First-principles data

compound, system, functional, remark, ΔG of adduct intermediate IM4 with respect to the separate reactants at 25 °C [kJ mol⁻¹], "G_rel of the 5th intermediate (adduct, T = 25 °C, referenced to separated reactants) [kJ mol⁻¹]", "relative free energy of TS6 (Si-O scission, 25 °C, isolated reactants = 0) [kJ mol⁻¹]", "G_rel of the product complex (25 °C, reference: infinitely separated reactants) [kJ mol⁻¹]"
aqueous-phase Si–O bond cleavage of Si(NH2)2(OH)–OSiH3 (silicon oxynitride cluster) by HF alongside H3PO4, "associative mechanism, 3 additional explicit waters, preformed etchant complex at 1 mol/L", ωB97M-V/C-PCM//B3LYP-D4, this method missed its lab check, -66.3, -54.1, -26.6, -68.0